Computed values

## the aqueous cleavage of the Sn-O bond of Sn(OH)3-OGa(OH)2(H2O) (a cluster model of an oxide of In, Ga, Zn or Sn, such as IGZO or ITO) by HF, 3 further explicit waters, etchant at 1 mol/L, a path on which the metal first binds the new group
PBE0-D3(BJ)/SMD//B3LYP-D4 results
remark: this method missed its lab check; includes the metal's uptake of water; the metal may hold too few waters; forms with a further bridge, which can be much lower, were left out
Gibbs energy of the first transition state relative to the separated reactants (Sn-F forms and H transfer, 25 °C): -30.6 kJ/mol
Gibbs energy of the second transition state relative to the separated reactants (Sn-O breaks and H transfer, 25 °C): -39.0 kJ/mol

## interfacial diffusion of In along the Ti-terminated Rh(111)–TiN(111) coincidence boundary, 16:13 supercell match, relative rotation 13.9°, with the strain (-0.4% and -0.4%) applied to TiN
r2SCAN results
remark: this method missed its lab check; an idealized interface; metastable, as the host can rebuild around the defect
activation energy including any defect formation (along [-101]): 3.15 eV
activation energy including any defect formation (along [1-21]): 3.15 eV
activation energy in the easiest direction minus the bulk's: -0.28 eV
activation energy in the easiest direction minus the bulk's, plus the segregation energy: -0.54 eV

## diamond cubic Si (Fd-3m), Te on Si's site next to Zn on Si's site, charge +1, spin 1/2, about Cs symmetry, nucleus: Si with 1 Zn at 2.32 Å and 3 Si at 2.34 Å, 4.04 Å from the atom with the most spin
HSE06 results
remark: probably depends on the cell's size; rough, as it's sensitive to the k-mesh; the isotropic part lacks core polarization
isotropic ²⁹Si hyperfine coupling a: 10.3 MHz
axial ²⁹Si hyperfine coupling b (A∥ = a + 2b): -1.25 MHz

## Bi_Ta substitutional defect in amorphous Ni50Ta50, sample mean, one value per site
r2SCAN results
remark: this method missed its lab check; a learned potential made the glass; some hops end in hardly any well; only 2 sites gave a value; sites were chosen for an easy hop of the host's atom
activation energy of the vacancy hop relative to Ta's own (barrier difference less binding): -1.00 eV

## aqueous conversion of [Zr(C6H5O)(OH)3(H2O)2] (distorted octahedral, singlet, ligand bound by 1 phenolic O) to [Zr(C6H5O)(OH)3(H2O)3] (pentagonal bipyramidal, singlet, ligand bound by 1 phenolic O), balanced by liquid water; ligand, in any protonation state: phenolate
LC-ωPBE-D3(BJ)/SMD//B3LYP-D4 with no outer waters results
remark: not checked against measurements
standard Gibbs energy change at 25 °C: 42.5 kJ/mol

## AlN(0001) surface precovered with 3/4 ML OH and 1/4 ML H2O atop Al, with 6.0 HCl per nm² then adsorbed, lateral cell area of 1.00 nm²
r2SCAN+rVV10 results
remark: a rebuilt layer, which a real surface needn't reach; from a provisional projection; the polar slab has an unscreened field; the starting surface has a lower form
mean ICOHP of the intact back bonds to N before the modification (surface Al bonded to 1 Cl of the added atoms): -5.58 eV
mean ICOHP of the intact back bonds to N after the modification (surface Al bonded to 1 Cl of the added atoms): -5.54 eV

## TiC (Fm-3m, No. 225), interstitial Ir (Ir_i) diffusion
r2SCAN results
remark: not checked against measurements
migration barrier (in all three dimensions): 1.58 eV
solution energy at the highest saddle (against bulk Ir): 9.39 eV

## bare tetragonal SrTiO3(001), SrO-ended, ordered monolayer of the sulfonic acid C12H26O3S (R-SO3H → RSO3* + H*, R = dodecyl, H* on a surface anion), surface density 2.2 molecules per nm², 2 in each cell
rev-vdW-DF2 results
remark: not checked against measurements
reaction energy per molecule (from the uncoated surface and the gas, negative if favourable): -3.73 eV
reaction energy per area (from the uncoated surface and the gas, negative if favourable): -8.2 eV/nm²

## zinc blende GaN with Be on 8.33% of the cation sites and Sn on 8.33% of the cation sites, stress-free, one quasi-random Ga40Be4Sn4N48 cell
r2SCAN+rVV10 results
effective coordination number of N: 3.9
mean bond length of N: 1.939 Å

## gaseous GaC8ClH19N in the saturated vapor over solid Ga2(NEt2)2(tBu)2Cl2, molecular crystal, space group P-1, 1 formula unit per primitive cell
rev-vdW-DF2 results
remark: this method missed its lab check on differences between like compounds; melting and decomposition are ignored; this method overstates metal-organics' vapor pressures, on average over tenfold; a very soft mode may overstate the entropy and pressure; this functional's sublimation energies depend on the pseudopotentials
mole fraction (at the temperature where the vapor pressure is 1 Torr): 0.020

## α-Al2O3 (R-3c, No. 167), complex of Zr incorporated on the Al sublattice and Si incorporated on the Al sublattice (Zr_Al–Si_Al), ground-state configuration in each charge state
HSE06 results
remark: not checked against measurements
relaxation volume (charge 0): 16.8 Å³
slope of the formation energy with tensile biaxial strain in the (001) plane (charge 0): -483 meV/%
slope of the formation energy with tensile strain under uniaxial stress along [100] (charge 0): -169 meV/%

## titanium-containing Σ = 3 (112)[1-10] symmetrical tilt boundary in face-centred cubic Rh, substitutional solute on the Rh site, 2.83 atoms nm⁻²
PBEsol + Landauer transport results
remark: the same calculation in r2SCAN missed its lab check on pure metals' clean boundaries; may not be converged
specific resistance added to the clean boundary's: 0.087 fΩ m²
specific resistance: 0.472 fΩ m²
mean electron reflection probability: 52.1 %
Landauer conductance per area: 1.103 ×10¹⁵ S/m²

## otherwise Cl-covered Ge(001)-2×1, reaction SiHCl3(g) → SiCl3* + H* (dissociative adsorption) at the two atoms of one dimer (bare Ge and bare Ge), 2.56 nm² cell
rev-vdW-DF2//r2SCAN+rVV10 results
remark: r2SCAN+rVV10 missed its lab check on barriers
activation barrier (from the adsorbed state): 1.12 eV
transition-state energy (relative to the separated reactants): 0.49 eV
reverse barrier: 1.65 eV
overall barrier (largest rise from any state to a later one): 1.12 eV

## complexation equilibrium [Ga(C5H7O2)(H2O)4]²⁺ + C5H7O2⁻ ⇌ [Ga(C5H7O2)2(H2O)2]⁺ + 2 H2O in water, ligand, in any protonation state: acetylacetonate
r2SCAN-D4/SMD//B3LYP-D4 with no outer waters results
remark: the same calculation in ωB97M-V/SMD missed its lab check; the method's mean absolute error on like measurements is 10.1 log units
log10 of the binding constant at 25 °C: 20.2

## RhCl adsorbed on Si-terminated MnP-type RhSi(011) (axes b < a < c) precovered with 15.2 Si per nm², simulation cell of 1.58 nm² in the surface plane
RPBE//rev-vdW-DF2 results
remark: the same calculation in rev-vdW-DF2 missed its lab check on clean surfaces; the surface itself rearranges
formation energy (against Rh(s), HCl(g) and H2(g)): -1.59 eV

## bare Mo(110) surface, band of the Si-H stretch of SiH bonded to four Mo (one mode per cell) at the reacting site before the step SiH2* → SiH* + H* (earlier: SiH4 dissociates at its bond to H, then the fragment gives H to the face), lateral cell size 1.1 nm²
r2SCAN+rVV10 results
remark: not checked against measurements
infrared intensity (per cell, field normal to the surface): 34 km/mol

## otherwise H-covered 3C-SiC(001)-2×1, reaction SiH2(g) + CH3* → CH2(SiH3)* (insertion in a surface bond) at a surface Si atom, a neighbouring Si bears H, 1.52 nm² cell
rev-vdW-DF2//r2SCAN+rVV10 results
remark: not checked against measurements; a structure isn't fully relaxed
adsorption energy before reaction (negative if bound): -0.35 eV
reaction energy (from the separated reactants to the product): -2.50 eV

## hydroxylated monoclinic HfO2(-111), with 2.3 terminal OH and 2.3 bridging OH per nm², reaction O-H* + ZrCp(NMe2)3 → O-Zr(C5H5)(NMe2)2* + HNMe2 (first ligand exchange), 1.31 nm² cell
RPBE//r2SCAN+rVV10 results
remark: r2SCAN+rVV10 missed its lab check on barriers; no saddle was found; the barrier from the intact adsorbed state is unknown; the path ends above the lowest product, and the step's own rise may be far lower
overall barrier (largest rise from any state to a later one, desorption included): 0.30 eV

## monoclinic ZrO2 (P21/c), F on O's site next to Ga on Zr's site, in its lowest form at each charge
r2SCAN results
remark: not checked against measurements
relaxation volume (charge 0): -0.8 Å³
slope of the formation energy with tensile biaxial strain in the (001) plane (charge 0): 95 meV/%
slope of the formation energy with tensile strain under uniaxial stress along [100] (charge 0): 2 meV/%

## monolayer of MoS2, one impact of a neutral 25 eV C atom, incident along the normal, on a line that passes 1.44 Å from S at the top and 1.89 Å from S at the top, slab at 0 K
r2SCAN molecular dynamics results
remark: not checked against measurements; one trajectory, not a mean
number of the slab's bonds left broken: 0.00

## H_i in the interfacial region of Si2N2O on Si(001), depth 8.4 Å in Si (interface 1), bonded to 2 Si in charge state +1 and to 1 Si in charge state -1
HSE06 results
remark: one site in one model
net spin moment (charge state -1): 0.00 μB
length of the H atom's shortest bond, to Si (charge state -1): 1.676 Å
intrinsic atomic orbital (IAO) charge of the H atom (charge state -1): -0.24 e

## RuSi (Pm-3m), Zn migration by the vacancy mechanism, on Si's site, paired with a vacancy of Si, rich limits set by the pure elements or spontaneous vacancies, ignoring other compounds
RPBE on r2SCAN geometries results
remark: the same calculation in r2SCAN missed its lab check; may not be converged with the cell's size; diffusion in real samples may be far faster
activation energy of diffusion with equilibrium vacancies (Ru-rich): 1.95 eV
activation energy of diffusion with equilibrium vacancies (Si-rich): 2.42 eV

## an O vacancy near the interface of monoclinic HfO2(001) on amorphous SiO2, 2.2 Å into the amorphous SiO2 from interface 1, total charge 0, reaction: among the atoms of Si-Si + NH3, a step that breaks Si-Si and N-H and forms Hf-O, Hf-N, Hf-O, Si-O and Si-H
HISS results
remark: one path at one site in one model; a more direct path may be much lower; not checked against measurements
energy of the transition state relative to the neutral site alone and NH3 in the gas: 0.67 eV

## amorphous InGaZnO4 of low density (5.24 g/cm³), Ga atom (with a share of the trapped electrons; neighbours O at 1.85, 1.93 and 1.98 Å; nearest metal Ga at 2.55 Å; 1.46 Å from the defect) at an O vacancy (charge 0; the missing O was bonded to 2 Ga and 1 Zn; nearest metals Ga at 1.3 Å, Ga at 1.5 Å, Zn at 3.1 Å, Ga at 3.9 Å and In at 3.9 Å)
r2SCAN results
remark: a learned potential made the glass
gain of s electrons in the atom's sphere (relative to the same atom without the defect): 0.10